Simulation summary

thermal ALD of CuAl2 on Al/Cu-terminated θ-CuAl2(101) from Cu(acac)2, then AlH3(N(CH3)3), doses: 10 Pa for 2 s then 100 Pa for 10 s, with 5 s purges, acac: acetylacetonate
functional: a mean-field microkinetic model on r2SCAN+rVV10//rev-vdW-DF2 (worse than guessing on published processes)
remark: this model missed its lab check; growth from the precursor alone may be false; the precursor already loosens a ligand as it lands; the model has no sink for the precursor's carbon, so any that stays limits growth; saturation is unsure, as dense layers rebuild the surface; the cycles deposit an excess of the co-reactant's metal, with solid Al2O3 favoured; the co-reactant alone keeps depositing its own metal
net Al growth per cycle (100 °C): 4100 atoms/nm²
net Cu growth per cycle (100 °C): 0.00 atoms/nm²

aqueous oxidation of the Si-H bond of Si-H on the dimer of a nine-atom cage cut from Si(100) and capped with H (a cluster model of silicon) by H2O2 with HF, microsolvated by 3 additional waters, 1 M etchant with its components preassociated, oxidation in a single step
functional: LC-ωPBE-D3(BJ)/SMD//B3LYP-D4
remark: this method missed its lab check
Gibbs energy barrier at 25 °C (largest rise from the reactants or any minimum reached first): 158.8 kJ/mol
log10 of the Eyring rate per bond in s⁻¹ (25 °C, 1 mol/L of preassociated etchant): -15.0

single sulfur atom on the (100) face of molybdenum
functional: DFT-PBEsol
remark: not checked against measurements
adsorption energy from the free atom (negative if bound): -7.306 eV

InGaZnO4 (space group P2/m), Li on Zn's site next to Li on Zn's site, Ga and Zn ordered in rows, charge -1, spin 1/2, about Cs symmetry, nucleus: Ga with 4 O at 1.84 to 1.86 Å, 2.64 Å from the atom with the most spin
functional: DD-PBE0 on HSE06 geometries
quadrupole coupling eQVzz/h of ⁶⁹Ga: -12.0 MHz
net spin on the atom (in its Voronoi cell): -0.003 electrons

MgZnO2 (space group Pmc2_1, No. 26), S-for-O substitution (S_O), ordered alloy, Wyckoff position 2a, neighbors: 2 Mg + 2 Zn, mean distance 1.98 Å
functional: r2SCAN with HSE06 band edges
zero phonon line (electron capture at charge +1): 2.99 eV
relaxation energy (electron capture at charge +1): 0.41 eV
mean phonon energy (electron capture at charge +1): 60 meV
lower bound on the Huang Rhys factor (electron capture at charge +1): 6.8
classical barrier to nonradiative capture (electron capture at charge +1): 4.09 eV
emission width at 300 K (electron capture at charge +1): 0.41 eV

monoclinic HfO2(001)/amorphous SiO2 stack, O atom (bonded to 1 Si at 1.58 Å and 1 Hf at 2.01 Å with an angle of 117°; 3.4 Å from the defect's centre; 0.3 Å into the amorphous SiO2 from the interface) at an O vacancy with 2 Al in place of 2 Hf beside it (charge +2; 1.2 Å into the monoclinic HfO2 from the interface) in a stack
functional: DFT-HSE06
remark: one small model of the interface; atoms move off their sites
intrinsic-atomic-orbital (IAO) charge of O (ground state): -0.86 e

ferroelectric lithium metaniobate (space group R3c, No. 161), Mn-for-Li substitution (Mn_Li), dopant-favourable growth limit, (Δμ_Mn, Δμ_Li) = (-0.5, -1.75) eV with respect to the elements
functional: r2SCAN with HSE06 band edges
remark: an unsure finite-size correction; not checked against measurements
formation energy with Fermi level at valence band top (charge +6): -11.33 eV

amorphous phase of In-Ga-Zn-O with 5:1:6 cation stoichiometry, In atom (with a share of the trapped electrons; neighbours O at 2.15, 2.17, 2.18, 2.22 and 2.29 Å; nearest metal In at 2.94 Å; 1.89 Å from the defect) at an O vacancy with one H 2.5 Å away (charge -1; as H on metal; the missing O was bonded to 2 In and 2 Zn; the metals nearest to the vacant site are In at 1.6 Å, In at 1.9 Å, In at 2.5 Å, Zn at 2.5 Å and Zn at 2.8 Å)
functional: HSE06 ΔSCF on r2SCAN geometries
remark: not checked against measurements; a learned potential made the glass; it may ionize in a larger cell; metals trap two of the electrons, and in HSE06 such forms are almost never as stable as charge +1; includes a lasting rearrangement of the glass; without the cell's charged background, about 0.2 eV higher per unit of positive charge
core-level In 3d binding-energy shift (relative to its element's mean in the defect-free film): -0.60 eV

(100)-oriented LiF surface, ligand transfer F* + SiCl3(CH3) → Cl* + SiFCl2(CH3), which hands Cl to a top Li atom (originally bonded to 5 F), surface unit cell of 1.18 nm²
functional: RPBE//r2SCAN+rVV10
remark: r2SCAN+rVV10 missed its lab check on barriers; a lower path may exist
activation barrier (from the adsorbed state): 0.94 eV
transition-state energy (relative to the separated reactants): 1.22 eV
reverse barrier (from the adsorbed products): 0.13 eV

Ta2O5 (amorphous, 4.7 surface OH per nm²), Ta atom (in Cl4Ta; bonded to 4 Cl, and to O of the surface) of the adsorbed product of the step O-H* + TaCl5 → O-TaCl4* + HCl, 0.79 nm⁻² coverage
functional: r2SCAN on r2SCAN+rVV10 geometries
remark: one small patch, and a learned potential made the glass; the surface is metastable, as it has a lower form; the product may have lower forms
Bader charge of Ta (ground state): 2.58 e
Bader charge of Ta (with the core hole, counting its charge): 2.34 e
adsorbate's gain of Bader electrons with the core hole (which overstates the charge transfer): 0.36

polar o-phase of Hf0.5Zr0.5O2 (Pca2₁), (101) film, in-plane biaxial strain -2%, a single quasi-random Hf16Zr16O64 configuration, best (lowest) unconstrained path found for reversing P in 32 f.u.
functional: DFT-r2SCAN
remark: not checked against measurements
switching barrier: 23.8 meV per formula unit

gaseous GaH3(AsH3), name: (arsine)trihydridogallium
functional: binary-encounter-Bethe (BEB) theory on G0W0 levels//ωB97X-D3(BJ)
remark: not checked against measurements
total electron-impact ionization cross section at 100 eV: 9.26 Å²
total electron-impact ionization cross section at 200 eV: 7.17 Å²
total electron-impact ionization cross section at 500 eV: 4.28 Å²
total electron-impact ionization cross section at 1000 eV: 2.66 Å²

2H-WS2 (P63/mmc) with Ge on 2.08% of the S sites (7.7×10²⁰ cm⁻³), bulk layered crystal, periodic array of neutral dopants, at the undoped r2SCAN+rVV10 lattice, site symmetry 3m, no spin-orbit coupling
functional: r2SCAN on r2SCAN+rVV10 geometries
remark: not checked against measurements; another form is close in energy, and other methods may prefer it; its carriers are neither clearly free nor bound
energy of the conduction valley at 0.25 of the way from K to H relative to the band edge (undoped host): 0.169 eV
change on doping in the energy of the conduction valley at 0.25 of the way from K to H relative to the band edge: 0.029 eV

hydroxylated (-111) surface of monoclinic ZrO2 with 4.5 bridging OH groups per nm², O atom (in C11H19O2; bonded to C, and to Zr of the surface; accepting an H bond from O; one of 2 alike) of reacted 2,2,6,6-tetramethyl-3,5-heptanedione (enol) (split into C11H19O2 (on Zr) and H (on O)), 0.56 nm⁻² coverage
functional: HSE06 ΔSCF on r2SCAN+rVV10 geometries
remark: its lab check passed, but had no case like this; other products may be lower
core-level O 1s binding energy (from the vacuum level of the adsorbate-free surface, calibrated to one measured line): 536.24 eV
core-level O 1s binding-energy shift (relative to the substrate's own line): 1.61 eV

InGaZnO4:La (R3m) at a doping concentration of 7.7×10²⁰ cm⁻³ (6.25% of In replaced), Ga and Zn on separate crystal planes, periodically arranged neutral dopants, cell fixed to the undoped r2SCAN one, spin-orbit interaction omitted
functional: LAK on r2SCAN geometries
remark: not checked against measurements
band velocity relative to the undoped band's (corrected for the array's band folding, conduction band, at the level that one electron per dopant would reach): 1.01
spectral weight kept by the unfolded band (conduction band, at the level that one electron per dopant would reach): 96 %
share of the band on La (conduction band, at the level that one electron per dopant would reach): 0.2 %
share of the band on the replaced atom before doping (conduction band, at the level that one electron per dopant would reach): 1.8 %

hexagonal lanthanum sesquioxide (space group P-3m1, No. 164), Co-for-La substitution (Co_La), charge 0, spin 2, about Cs symmetry, nucleus: La with 7 O at 2.36 to 2.73 Å, 3.9 Å from the atom with the most spin, mean of 2 alike
functional: DD-PBE0 on HSE06 geometries
remark: hardly checked against measurements for such a metal; the isotropic part lacks core polarization
isotropic ¹³⁹La hyperfine coupling a: 3.63 MHz
axial ¹³⁹La hyperfine coupling b (A∥ = a + 2b): 0.81 MHz